DFT results

HBr(a) → Br(a) + H(a) dissociation step on the Mo(110) facet by RPBE//rev-vdW-DF2 (remark: not checked against measurements) → reaction energy (each species adsorbed separately) -2.48 eV
the reaction CH4* → CH3* + H* on Rh(111) by r²SCAN+rVV10//rev-vdW-DF2 (remark: not checked against measurements; the slab's lower magnetic state isn't used) → reaction energy (each species adsorbed separately) -0.22 eV